According to r2SCAN, the (311) facet of cubic Al3Si (Pm-3m) (slab: large) has a DFT-r2SCAN adsorption energy of atomic fluorine of -1.911 eV.

At the r2SCAN level, the (112) surface of Fe3B4 (Immm) shows a DFT-r2SCAN adsorption energy of atomic fluorine of -0.968 eV.

At the r2SCAN level, the (010) facet of monoclinic Hf2TiN2 (C2/m) shows a DFT-r2SCAN adsorption energy of atomic fluorine of -2.624 eV.

At the r2SCAN level, the (10-14) facet of rhombohedral ordered Hf0.5Ti0.5N (R-3m) shows a DFT-r2SCAN adsorption energy of atomic fluorine of -2.586 eV.

At the r2SCAN level, the (10-11) surface of MgAl2Si2 (P-3m1) (slab: large) shows a DFT-r2SCAN adsorption energy of atomic fluorine of -1.88 eV.

According to r2SCAN, the (001) surface of alpha-MoSi2 (I4/mmm) (slab: large) has a DFT-r2SCAN adsorption energy of atomic fluorine of -1.705 eV.

According to r2SCAN, the (20-1) surface of ZrCu3Si2 (C2/m) has a DFT-r2SCAN adsorption energy of atomic fluorine of -1.18 eV.

According to r2SCAN, the (01-18) facet of rhombohedral ordered Hf0.25Zr0.75N (R-3m) has a DFT-r2SCAN adsorption energy of atomic fluorine of -2.722 eV.

At the r2SCAN level, the (110) facet of full-Heusler Co2FeSi shows a DFT-r2SCAN adsorption energy of atomic fluorine of -0.717 eV.

According to r2SCAN, the (110) surface of Heusler Co2ZrSn (Fm-3m) has a DFT-r2SCAN adsorption energy of atomic fluorine of -1.823 eV.

According to r2SCAN, the (112) facet of monoclinic Zr2CuSi2 (C2/m) (slab: large) has a DFT-r2SCAN adsorption energy of atomic fluorine of -2.325 eV.

According to r2SCAN, the (100) facet of C15 ZrCo2 has a DFT-r2SCAN adsorption energy of atomic fluorine of -2.337 eV.

According to r2SCAN, the (014) surface of Ti4Ge3Si (P21/m) has a DFT-r2SCAN adsorption energy of atomic fluorine of -1.523 eV.

According to r2SCAN, the (110) facet of tetragonal MnCo3Ga4 (P4/mmm) (slab: large) has a DFT-r2SCAN adsorption energy of atomic fluorine of -0.447 eV.

According to r2SCAN, the (0001) surface of MgAl2Ge2 (P-3m1) has a DFT-r2SCAN adsorption energy of atomic fluorine of -2.467 eV.

According to r2SCAN, the (110) surface of HfMnCo4 (F-43m) (slab: large) has a DFT-r2SCAN adsorption energy of atomic fluorine of -2.342 eV.

At the r2SCAN level, the (11-20) facet of trigonal Zr3Tc2Al (P-3m1) (slab: large) shows a DFT-r2SCAN adsorption energy of atomic fluorine of -2.567 eV.

According to r2SCAN, the (001) surface of epsilon-Cu3Sn (Pmmn) has a DFT-r2SCAN adsorption energy of atomic fluorine of -0.239 eV.

At the r2SCAN level, the (10-10) surface of ScTa2O6 (P321) shows a DFT-r2SCAN adsorption energy of atomic fluorine of -2.982 eV.

According to r2SCAN, the (11-20) facet of hexagonal TbNi3Cu2 (P6/mmm) (slab: large) has a DFT-r2SCAN adsorption energy of atomic fluorine of -2.546 eV.

According to r2SCAN, orthorhombic Ta2NiRh5 (Pbam) has a DFT-r2SCAN adsorption energy of atomic fluorine of -1.59 eV.

At the r2SCAN level, HfRhBi (F-43m) shows a DFT-r2SCAN adsorption energy of atomic fluorine of -2.243 eV.

At the r2SCAN level, the (10-10) surface of ZrMn2 (P63/mmc) shows a DFT-r2SCAN adsorption energy of atomic fluorine of -2.519 eV.

At the r2SCAN level, the (001) facet of monoclinic Zr8C2O (C2/m) shows a DFT-r2SCAN adsorption energy of atomic fluorine of -3.653 eV.

At the r2SCAN level, the (001) facet of tetragonal Ti2WPd (P4/mmm) shows a DFT-r2SCAN adsorption energy of atomic fluorine of -2.476 eV.

At the r2SCAN level, B19 WIr (Pmma) shows a DFT-r2SCAN adsorption energy of atomic fluorine of -0.628 eV.

At the r2SCAN level, the (001) facet of tetragonal Fe7Ga (I4/mmm) shows a DFT-r2SCAN adsorption energy of atomic fluorine of -1.426 eV.

At the r2SCAN level, TiW7 (P4/mmm) shows a DFT-r2SCAN adsorption energy of atomic fluorine of -1.845 eV.

At the r2SCAN level, trigonal Nb10Ge7 (P-31m) (remark: −2.50 eV on another face) shows a DFT-r2SCAN adsorption energy of atomic fluorine of -2.037 eV.

At the r2SCAN level, the (103) facet of tetragonal RuRh2 (I4/mmm) shows a DFT-r2SCAN adsorption energy of atomic fluorine of -0.316 eV.

At the r2SCAN level, the (01-12) facet of rhombohedral Co4GaGe3 (R3) (slab: large) shows a DFT-r2SCAN adsorption energy of atomic fluorine of -1.016 eV.

At the r2SCAN level, hexagonal Ti6GaGe (P-6m2) shows a DFT-r2SCAN adsorption energy of atomic fluorine of -3.284 eV.